DFT results

Compound	System	Functional	Remark	Core-level W 4f7/2 binding energy (from the Fermi level, calibrated to one measured line) [eV]	Core-level W 4f7/2 binding-energy shift (relative to the substrate's own line) [eV]
bare W(110)	surface W atom (bonded to 10 W, and to Cl of the adsorbate; level with the adsorbate-free surface's top heavy atom; one of 4 alike) beside the adsorbed product of the step BCl3 → BCl2* + Cl*, coverage 0.88 per nm²	PBEsol ΔSCF on r2SCAN+rVV10 geometries	its lab check passed, but had no case like this; the product may have lower forms	31.25	-0.14